Simulation summary

Within r2SCAN, YO (yttrium monoxide) [Pmmn, no. 59] is found to have a ΔE_hull of 97 meV atom⁻¹, an atomization energy per atom of 6.61 eV per atom and a mass density of 4.66 g/cc.
Y8Sb3PTe4 [R-3m] was studied in r2SCAN+rVV10, where its interband contribution to ε2 at 0.5 eV equals 10, its interband contribution to ε2 at 0.75 eV equals 7.8, its interband contribution to ε2 at 1 eV equals 6.5, its interband contribution to ε2 at 1.25 eV equals 3.4, its interband contribution to ε2 at 1.5 eV equals 2.9 and its interband contribution to ε2 at 2 eV equals 4.6.
Within r2SCAN+rVV10, Cs4SrGe3Se9 [R3, no. 146] is found to have an average atomic basin volume of cesium from Bader analysis of 38.0 Å3, an average atomic basin volume of strontium from Bader analysis of 19.9 Å3, an average atomic basin volume of germanium from Bader analysis of 15.9 Å3 and an average atomic basin volume of selenium from Bader analysis of 37.5 Å3.
The 119Sn Mössbauer effect in SnAtCl [Pnma, no. 62] was studied in r2SCAN+rVV10, where its Sn IS vs. CaSnO3 or SnO2 equals 3.83 mm/s, its Sn quadrupole splitting equals 0.67 mm/s, its tin electric field gradient (Vzz) equals -7.44 ×10²¹ V/m² and its tin electric field gradient (EFG) asymmetry parameter equals 0.72.
La(SeO3)2 [P2_1/c, no. 14] was studied in r2SCAN, where its atomic volume equals 16.3 Å^3/atom.
Within r2SCAN+SOC, SrBi2OsO8 [Cmmm] is found to have a spin-orbit-induced spin splitting in the valence band of 0.00 meV, a valence-band spin-splitting strength αv of 0.00 eV Å, a conduction-band spin splitting Δc of 0.00 meV and a spin-splitting strength α in the conduction band of 0.00 eV Å.
Sr3PN [Pm-3m] was studied in r2SCAN+rVV10, where its modulus of rigidity (G) equals 44.2 GPa, its Young's modulus of elasticity equals 105 GPa, its ν equals 0.18, its mass density equals 4.02 g/cc, its bulk modulus B equals 55.4 GPa and its Ranganathan–Ostoja-Starzewski anisotropy index equals 0.23.
NaCu2CmF8 [I422, no. 97] was studied in HSE06, where its calculated Eg equals 4.59 eV.
CsMoP2O7 [P21/c] was studied in r2SCAN+U, where its C11 equals 88.9 GPa, its C12 equals 46.1 GPa, its C13 equals 28.1 GPa, its C22 equals 107 GPa, its C23 equals 25.2 GPa and its C33 equals 153 GPa.
FeNiPt4 [Cmmm] was studied in r2SCAN, where its D(EF) equals 0.53 per eV per atom.
BaAg2SiTe2Se2 [C2, no. 5] was studied in r2SCAN+rVV10, where its DOS effective mass md* of the conduction band equals 0.43 m_0, its NC (300 K) equals 7.1e+18 cm^-3, its energy separation to the next conduction band equals 1.52 eV, its effective mass of a hole (m*h) equals 0.32 m_0, its mdh* equals 0.33 m_0 and its NV (300 K) equals 4.8e+18 cm^-3.
Within r2SCAN, Ag4BiF8 [R-3m, no. 166] is found to have a saturation magnetization of 0.049 T and a DOS spin polarization at EF of -100 %.